Computed values

Calculations on the reaction O-H* + RuCpEt(CO)2 → O-RuEt(CO)2* + CpH (RuCpEt(CO)2 = dicarbonyl(cyclopentadienyl)(ethyl)ruthenium) on amorphous SiO2 with 4.1×10¹⁴ OH/cm² (1.45 nm² supercell) with ωB97M-V//r2SCAN+rVV10 (remark: r2SCAN+rVV10 missed its lab check on barriers; one patch of a glass that a learned potential made; the reference surface relaxed to a lower form; the slab has a lower form) yield a transition-state energy relative to the separated reactants of 0.58 eV.